Computed values

Sc5Hf (space group Amm2)
functional: DFT (r2SCAN)
plasma energy: 2.78 eV
square root of the mean-square Fermi velocity: 2.59 ×10⁵ m/s
ρ0 × λ: 17.5 ×10⁻¹⁶ Ω m²
minimum plasma frequency: 2.08 eV
largest principal value of ωp: 3.41 eV
resistivity scaling figure of merit ρλ for the best axis: 11.7 ×10⁻¹⁶ Ω m²

Nb5Sb4 (space group I4/m)
functional: DFT (r2SCAN)
plasma energy: 2.63 eV
square root of the mean-square Fermi velocity: 3.41 ×10⁵ m/s
ρ0 × λ: 26.2 ×10⁻¹⁶ Ω m²
minimum plasma frequency: 2.43 eV
largest principal value of ωp: 2.99 eV
resistivity scaling figure of merit ρλ for the best axis: 19.8 ×10⁻¹⁶ Ω m²

HfPd6Au (space group P4/mmm)
functional: DFT (r2SCAN)
plasma energy: 4.54 eV
square root of the mean-square Fermi velocity: 4.52 ×10⁵ m/s
ρ0 × λ: 12.8 ×10⁻¹⁶ Ω m²
minimum plasma frequency: 4.26 eV
largest principal value of ωp: 4.68 eV
resistivity scaling figure of merit ρλ for the best axis: 12.1 ×10⁻¹⁶ Ω m²

BaScMg4 (space group F-43m)
functional: DFT (r2SCAN)
plasma energy: 3.16 eV
square root of the mean-square Fermi velocity: 3.96 ×10⁵ m/s
ρ0 × λ: 20.5 ×10⁻¹⁶ Ω m²